Formula; System; Theory; Remark; Bader charge of the reacting Cu atom at the transition state [e]; Bader charge of the reacting Mo atom at the transition state [e]; Bader charge of the reacting Cl atom at the transition state [e]
clean Cu(100); "reaction MoCl5 → MoCl4* + Cl* at a full inhibitor layer of butanethiol (bound by BuSH → C4H9S* + ½ H2; 5.9 per nm²), supercell area of 1.01 nm²"; r2SCAN+rVV10; an unconfirmed saddle; 0.20; 1.85; -0.70